amorphous InGaZnO$_{4}$ with a low mass density of 5.24 g cm⁻³, In atom (neighbours O at 2.02, 2.07, 2.11, 2.13 and 2.39 Å; nearest metal Ga at 3.01 Å; 4.32 Å from the defect) at an O vacancy (charge +1; the missing O was bonded to 1 In, 1 Ga and 1 Zn; nearest metals Ga at 1.7 Å, In at 2.2 Å, Zn at 3.0 Å, Zn at 3.4 Å and Zn at 3.8 Å) / HSE06 on r2SCAN geometries (remark: not checked against measurements; a learned potential made the glass; this method's Ga and In couplings were 30 to 70% too small in two measured radicals; the isotropic part lacks core polarization; this form is never the stable one in HSE06) / ¹¹⁵In Fermi contact hyperfine coupling: 24.2 MHz / A$_{min}$(¹¹⁵In) (hyperfine principal value of smallest magnitude): 23.0 MHz / ¹¹⁵In HFCC (intermediate-magnitude principal component): 23.2 MHz / A$_{max}$(¹¹⁵In) (hyperfine principal value of largest magnitude): 26.2 MHz
amorphous indium gallium zinc oxide with an atomic ratio of In:Ga:Zn = 4:2:3, metal with the most spin at an O vacancy (charge +1) / LAK on r2SCAN geometries (remark: not checked against measurements; a learned potential made the glass; the isotropic part lacks core polarization; such forms are almost never the stable ones; most sites may ionize in a larger cell) / isotropic ¹¹⁵In hyperfine coupling (mean over 10 sites where that is In): 2839 MHz / A$_{iso}$(¹¹⁵In) (min. of 10 sites where that metal is In): 1167 MHz / maximum isotropic ¹¹⁵In hyperfine coupling constant among 10 sites where that atom is In: 5639 MHz / scatter (1σ) of the isotropic ¹¹⁵In hyperfine coupling (over 10 sites where that is In): 1237 MHz